DFT results

orthorhombic Nb₂CN (space group #36), (110) facet, film thickness 12.4 Å by r²SCAN => avg. NN distance rNN 2.171 Å, geometric slab thickness excluding atomic radii 11.26 Å, minimum interatomic distance 2.060 Å
tetragonal Ti₃TaMn₂ (space group #123) by GGA-PBEsol => elastic stiffness coefficient c33 245.4 GPa, elastic stiffness coefficient c44 28.83 GPa, Voigt-Reuss-Hill Poisson ratio ν_VRH 0.387, longitudinal acoustic velocity (polycrystalline average) 5.292 km/s, polycrystalline shear wave velocity 2.273 km/s, elastic-constant Debye temperature TD 316.1 K
GaAlNSb (space group Cc) by HSE => calculated E_gap 1.13 eV
monoclinic Ti₂Pt₃Zn (space group #12), (100) facet, film thickness 12.3 Å by r2SCAN+rVV10 => vacuum work function 4.21 eV